With r²SCAN, we obtain for HfN<sub>2</sub>Ti (space group P4/mmm) a shear modulus μ of 182 GPa and an E of 451 GPa.
Calculations on NbSi<sub>4</sub>V (space group P2) with phonons alone in r²SCAN, at 300 K yield an electron mean free path λ at 300 K (r2SCAN, with any SOC correction) of 6.3 nm and a ρ<sub>ph</sub>(300 K) from r2SCAN with any SOC correction of 42.83 uOhm cm.